a-TiO2 slab with 4.1 surface OH per nm², reaction O-[C3H9Si]* + Ru(EtCp)2 → O-Ru(EtCp)* + [C3H9Si]EtCp (Ru(EtCp)2 = bis(ethylcyclopentadienyl)ruthenium) at a full inhibitor layer of (dimethylamino)trimethylsilane (bound by SiMe3(NMe2) + H* → SiC3H9* + C2H7N; 3.4 per nm²), less one molecule per cell,, lateral cell area: 1.46 nm² | r²SCAN+rVV10 (remark: one patch of a glass that a learned potential made) | reacting Si–C bond distance at the saddle point: 2.13 angstrom | reacting Ru–O bond distance at the saddle point: 2.57 angstrom | reacting Si–O bond distance at the saddle point: 1.90 angstrom | rTS(Ru–C), shortest of 5 reacting contacts: 2.16 angstrom | longest reacting Ru–C distance at the TS (of 5): 2.55 angstrom